* CHOF₃ [Cmc2₁]: r2SCAN+rVV10 crystallographic density Dx 2.28 g/cm³, energy above the lowest-energy combination of other phases 58 meV per atom, cohesive energy 4.29 eV per atom
* Ti₄NbCN₄ [R3m]: DFT-PBEsol average volume per atom 10 Å³/atom